DFT results

Formula	Symmetry	Functional	Remark	Energy of mixing ΔE_mix (reference states: Hf5Zn2Al and Hf5Zn2Ga, both in space group I4/mmm) [meV atom⁻¹]
Hf10Zn4AlGa	Cmmm, no. 65	LDA	doubtful: it includes the strain energy of another functional's geometry	0.495